First-principles data

- Hf3TiS5Se3, sheet: PBEsol electron affinity 5.4 eV
- SnPtLaLi [F-43m, #216], Ni atom occupying a Pt lattice site, sublattice concentration 1/8: ωB97X calculated widest gap near the Fermi level 3.938 eV, calculated gap between filled and empty levels 3.938 eV
- Zr2HfC3 [I4/mmm, #139], (001) slab, film thickness 13.9 Å: MS-PBEl density of states within about 0.2 eV of the Fermi level 0.125 states/eV per atom
- TcP3 [Pnma, #62], (010) slab, film thickness 4.6 Å: HISS calculated smallest direct gap 1.214 eV
- Pd4SiP [I41/amd], (110) surface, 4.0 Å film: MS-PBEl calculated band gap 0.0 eV
- corundum-type titanium(III) oxide [R-3c, #167], Al atom occupying a Ti lattice site, sublattice concentration 1/16: SevenNet-0 (machine-learned potential) substitution energy 0.1 eV
- Na4TiO4 (sodium orthotitanate) [P-1, #2], neutral O vacancy (site 4 of 4), periodic cell with 36 atoms: r2SCAN calculated widest gap near the Fermi level 2.466 eV, calculated gap between filled and empty levels 1.527 eV
- Mo8W3Ta [Immm, #71], (001) slab, film thickness 14.2 Å: r²SCAN+SOC surface energy 3.6 J/m2